Computed values

Within rev-vdW-DF2, Mo3W2S4Se6 [#8] is found to have a calculated smallest direct gap of 1.480 eV.